Relaxed structures from a DFT study of MoCl adsorbed on Si-terminated Mo3Si(110) precovered with 5.9 O per nm²

They can include metastable forms and reference structures, such as a clean host or a free molecule. Learned potentials proposed many of the starting structures, and made any amorphous part.

A slab (ClMo49O8Si24), relaxed in rev-vdW-DF2 with the first 32 atoms held:
82
Lattice="11.9807 0 0 -3.9936 11.2955 0 0 0 22.5" pbc="T T F"
Si 5.99 0 6
Si 9.984 1.412 6
Si 1.997 2.824 6
Si 5.99 4.236 6
Si -1.997 5.648 6
Si 1.997 7.06 6
Si 5.99 8.472 6
Si -1.997 9.884 6
Mo 0.499 0.706 6.865
Mo 3.494 0.706 6.865
Mo -0.499 3.53 6.865
Mo 8.486 3.53 6.865
Mo 4.493 6.354 6.865
Mo 7.488 6.354 6.865
Mo 0.499 9.178 6.865
Mo 3.494 9.178 6.865
Mo 7.987 0.706 7.729
Mo 5.99 2.118 7.729
Mo 3.994 3.53 7.729
Mo 1.997 4.942 7.729
Mo 0 6.354 7.729
Mo -1.997 7.766 7.729
Mo 7.987 9.178 7.729
Mo 5.99 10.589 7.729
Mo 1.498 2.118 8.594
Mo 10.483 2.118 8.594
Mo 6.489 4.942 8.594
Mo 9.485 4.942 8.594
Mo 2.496 7.766 8.594
Mo 5.491 7.766 8.594
Mo -1.498 10.589 8.594
Mo 1.498 10.589 8.594
Si 3.994 1.431 9.425
Si 7.991 7.071 9.436
Si 0.009 8.476 9.438
Si 7.979 11.286 9.444
Si 8.005 2.825 9.479
Si -0.009 4.226 9.467
Si 3.991 5.651 9.473
Si 4.01 9.876 9.476
Mo 6.544 0.773 10.337
Mo 5.462 3.454 10.317
Mo 2.56 3.591 10.317
Mo -1.464 6.392 10.278
Mo -2.503 9.107 10.335
Mo 6.555 9.222 10.323
Mo 9.465 0.635 10.38
Mo 1.455 6.304 10.369
Mo 1.943 0.73 11.094
Mo 7.959 5.04 11.14
Mo 1.962 9.274 11.134
Mo -0.032 10.676 11.07
Mo -0.061 2.126 11.157
Mo 9.914 3.594 11.211
Mo 5.911 6.387 11.162
Mo 3.888 7.793 11.237
Mo 0.443 4.891 12.109
Mo 8.409 7.743 12.101
Mo -0.473 7.9 12.053
Mo 4.479 2.13 12.198
Mo 7.461 2.253 12.153
Mo 3.467 4.939 12.193
Mo 7.565 10.507 12.194
Mo 4.502 10.596 12.215
Si 1.87 2.754 12.675
Si 5.965 4.389 12.698
Si -1.965 5.803 12.712
Si 5.839 8.456 12.712
Si -1.923 9.982 12.741
Si 5.934 0.011 12.775
Si 10.176 1.449 12.785
Si 1.948 7.168 12.857
O 9.211 2.702 13.253
O 7.379 0.493 13.52
O 1.971 5.628 13.539
O 10.104 0.013 13.611
O 6.007 2.953 13.581
O 3.235 3.193 13.564
O 7.263 8.768 13.57
Mo 0.296 9.866 13.784
O 0.829 7.958 13.879
Cl -0.136 10.966 15.722

A slab (ClMo49O8Si24), relaxed in rev-vdW-DF2 with the first 32 atoms held:
82
Lattice="11.9807 0 0 -3.9936 11.2955 0 0 0 22.5" pbc="T T F"
Si 5.99 0 6
Si 9.984 1.412 6
Si 1.997 2.824 6
Si 5.99 4.236 6
Si -1.997 5.648 6
Si 1.997 7.06 6
Si 5.99 8.472 6
Si -1.997 9.884 6
Mo 0.499 0.706 6.865
Mo 3.494 0.706 6.865
Mo -0.499 3.53 6.865
Mo 8.486 3.53 6.865
Mo 4.493 6.354 6.865
Mo 7.488 6.354 6.865
Mo 0.499 9.178 6.865
Mo 3.494 9.178 6.865
Mo 7.987 0.706 7.729
Mo 5.99 2.118 7.729
Mo 3.994 3.53 7.729
Mo 1.997 4.942 7.729
Mo 0 6.354 7.729
Mo -1.997 7.766 7.729
Mo 7.987 9.178 7.729
Mo 5.99 10.589 7.729
Mo 1.498 2.118 8.594
Mo 10.483 2.118 8.594
Mo 6.489 4.942 8.594
Mo 9.485 4.942 8.594
Mo 2.496 7.766 8.594
Mo 5.491 7.766 8.594
Mo -1.498 10.589 8.594
Mo 1.498 10.589 8.594
Si 0.015 0.016 9.43
Si 0.005 4.261 9.438
Si 3.993 9.906 9.431
Si 4.016 1.405 9.452
Si 8.001 2.834 9.473
Si 4.004 5.637 9.473
Si 7.987 7.043 9.476
Si -0.008 8.467 9.468
Mo 6.566 0.773 10.328
Mo 2.556 3.57 10.337
Mo 1.483 6.277 10.322
Mo 6.517 9.18 10.25
Mo 9.483 0.639 10.351
Mo 5.478 3.453 10.366
Mo -1.437 6.42 10.368
Mo -2.547 9.146 10.364
Mo 1.992 0.789 11.14
Mo -0.003 2.209 11.091
Mo 9.969 3.569 11.142
Mo 3.943 7.856 11.129
Mo 1.924 9.218 11.146
Mo 7.926 4.984 11.183
Mo 5.884 6.407 11.187
Mo -0.077 10.626 11.182
Mo 7.483 10.687 12.005
Mo 3.47 5.048 12.148
Mo 8.354 7.762 12.124
Mo 4.391 10.543 12.08
Mo 7.578 2.027 12.225
Mo 4.476 2.108 12.195
Mo 0.578 4.947 12.204
Mo -0.538 7.821 12.193
Si 6.119 4.206 12.737
Si 1.97 7.235 12.703
Si 5.976 8.612 12.719
Si 1.84 11.275 12.708
Si 10.111 1.495 12.764
Si 1.887 2.784 12.84
Si 10.004 5.436 12.78
Si -2.135 10.078 12.827
O 5.255 5.515 13.236
O 8.5 5.97 13.22
O 3.36 3.281 13.523
O -2.029 8.541 13.534
O 7.266 0.286 13.563
O 6.09 2.804 13.617
O 2.066 5.8 13.582
O -0.675 6.063 13.593
Mo 0.509 0.875 13.67
Cl 0.499 0.647 15.928

A slab (ClMo49O8Si24), relaxed in rev-vdW-DF2 with the first 32 atoms held:
82
Lattice="11.9807 0 0 -3.9936 11.2955 0 0 0 22.5" pbc="T T F"
Si 5.99 0 6
Si 9.984 1.412 6
Si 1.997 2.824 6
Si 5.99 4.236 6
Si -1.997 5.648 6
Si 1.997 7.06 6
Si 5.99 8.472 6
Si -1.997 9.884 6
Mo 0.499 0.706 6.865
Mo 3.494 0.706 6.865
Mo -0.499 3.53 6.865
Mo 8.486 3.53 6.865
Mo 4.493 6.354 6.865
Mo 7.488 6.354 6.865
Mo 0.499 9.178 6.865
Mo 3.494 9.178 6.865
Mo 7.987 0.706 7.729
Mo 5.99 2.118 7.729
Mo 3.994 3.53 7.729
Mo 1.997 4.942 7.729
Mo 0 6.354 7.729
Mo -1.997 7.766 7.729
Mo 7.987 9.178 7.729
Mo 5.99 10.589 7.729
Mo 1.498 2.118 8.594
Mo 10.483 2.118 8.594
Mo 6.489 4.942 8.594
Mo 9.485 4.942 8.594
Mo 2.496 7.766 8.594
Mo 5.491 7.766 8.594
Mo -1.498 10.589 8.594
Mo 1.498 10.589 8.594
Si 3.981 1.409 9.425
Si 3.983 5.638 9.432
Si 0.002 8.467 9.437
Si 4.01 9.882 9.435
Si 11.969 0.012 9.464
Si 7.994 2.84 9.457
Si 0.001 4.226 9.504
Si 7.982 7.058 9.455
Mo 6.543 0.777 10.337
Mo 5.441 3.445 10.294
Mo 2.549 3.593 10.329
Mo -1.471 6.391 10.344
Mo -2.491 9.1 10.325
Mo 6.561 9.225 10.33
Mo 9.468 0.65 10.355
Mo 1.458 6.319 10.371
Mo 1.947 0.676 11.094
Mo 5.865 6.326 11.142
Mo 1.983 9.261 11.081
Mo -0.008 10.623 11.095
Mo 9.91 3.595 11.18
Mo 7.876 5 11.16
Mo 3.908 7.787 11.177
Mo -0.003 2.173 11.288
Mo 4.481 2.03 12.116
Mo 7.482 2.264 12.093
Mo 3.501 4.992 12.115
Mo 8.34 7.758 12.081
Mo 4.5 10.528 12.112
Mo 0.498 4.952 12.201
Mo -0.454 7.796 12.192
Mo 7.536 10.479 12.244
Si 10.061 1.371 12.736
Si 2.185 2.685 12.724
Si 5.858 4.171 12.711
Si 9.961 5.59 12.733
Si 5.831 8.385 12.714
Si 6.115 0.077 12.775
Si 2.102 7.191 12.839
Si -1.937 9.892 12.75
O 9.176 2.676 13.249
O 8.45 5.974 13.248
O 0.644 3.086 13.252
O 2.114 5.678 13.568
O -0.726 6.115 13.614
O 7.214 8.78 13.599
O 5.976 11.256 13.608
Mo 0.343 10.008 13.74
O 1.087 8.172 13.778
Cl -0.191 11.155 15.632

A slab (ClMo49O8Si24), relaxed in rev-vdW-DF2 with the first 32 atoms held:
82
Lattice="11.9807 0 0 -3.9936 11.2955 0 0 0 22.5" pbc="T T F"
Si 5.99 0 6
Si 9.984 1.412 6
Si 1.997 2.824 6
Si 5.99 4.236 6
Si -1.997 5.648 6
Si 1.997 7.06 6
Si 5.99 8.472 6
Si -1.997 9.884 6
Mo 0.499 0.706 6.865
Mo 3.494 0.706 6.865
Mo -0.499 3.53 6.865
Mo 8.486 3.53 6.865
Mo 4.493 6.354 6.865
Mo 7.488 6.354 6.865
Mo 0.499 9.178 6.865
Mo 3.494 9.178 6.865
Mo 7.987 0.706 7.729
Mo 5.99 2.118 7.729
Mo 3.994 3.53 7.729
Mo 1.997 4.942 7.729
Mo 0 6.354 7.729
Mo -1.997 7.766 7.729
Mo 7.987 9.178 7.729
Mo 5.99 10.589 7.729
Mo 1.498 2.118 8.594
Mo 10.483 2.118 8.594
Mo 6.489 4.942 8.594
Mo 9.485 4.942 8.594
Mo 2.496 7.766 8.594
Mo 5.491 7.766 8.594
Mo -1.498 10.589 8.594
Mo 1.498 10.589 8.594
Si 0 0.019 9.443
Si 4.011 1.401 9.437
Si 0.015 4.25 9.426
Si 4.002 9.916 9.442
Si 7.995 2.836 9.478
Si 3.989 5.636 9.458
Si 7.991 7.032 9.482
Si -0.011 8.473 9.469
Mo 6.566 0.774 10.328
Mo 2.564 3.566 10.331
Mo 1.476 6.28 10.321
Mo 6.519 9.173 10.278
Mo 9.476 0.658 10.366
Mo 5.472 3.455 10.36
Mo -1.427 6.416 10.362
Mo -2.561 9.155 10.365
Mo 1.999 0.747 11.109
Mo 0.035 2.219 11.107
Mo 9.985 3.582 11.125
Mo 3.975 7.843 11.122
Mo 1.954 9.224 11.143
Mo 7.924 4.956 11.209
Mo 5.883 6.363 11.159
Mo -0.066 10.608 11.167
Mo 4.485 2.038 12.139
Mo 3.451 5.07 12.121
Mo 8.363 7.736 12.118
Mo 4.464 10.516 12.102
Mo 7.431 10.688 12.07
Mo 7.564 2.017 12.247
Mo 0.627 4.952 12.216
Mo -0.54 7.815 12.19
Si 6.034 4.161 12.745
Si 1.982 7.269 12.707
Si 1.905 11.24 12.704
Si 10.156 1.633 12.804
Si 2.061 2.776 12.774
Si 10.034 5.436 12.771
Si 6.029 8.456 12.765
Si -2.161 10.068 12.818
O 8.52 5.946 13.212
O 5.205 5.476 13.277
O -1.998 8.553 13.549
O 7.301 0.306 13.583
O 5.977 2.753 13.622
O 2.096 5.844 13.596
O -0.656 6.049 13.604
O 5.864 9.94 13.574
Mo 0.553 0.962 13.652
Cl 0.659 0.83 15.915
